Computed values

Within TASK on r2SCAN geometries, the P6₃mc phase of GaN with 1.39% of its nitrogen atoms replaced by chlorine (6.1×10²⁰ cm⁻³) (periodic dopants in charge state q = 0, undoped lattice parameters from r2SCAN, w/o SOC) (remark: not checked against measurements) is found to have a Fermi level above the conduction band edge (undoped host with as many electrons in rigid bands) of 1.325 eV and a density of states at the Fermi level (undoped host with as many electrons in rigid bands) of 2e+21 per eV per cm³.
O interstitial in amorphous In-Ga-Zn-O (In:Ga:Zn = 3:1:1) (site hosting a peroxo group at defect charge 0, one O having In neighbors at 2.23 and 2.26 Å, its partner In at 2.08 Å and Ga at 2.14 Å) was studied in DD-PBE0 (remark: a learned potential made the glass; not checked against measurements, and a related check on crystals missed; a single hole may be bound too weakly; one site in one model; includes a lasting rearrangement of the glass), where its transition level below conduction band (0/-1) equals 0.18 eV, its transition level below conduction band (-1/-2) equals 1.38 eV and its transition level above valence band (-1/-2) equals 1.80 eV.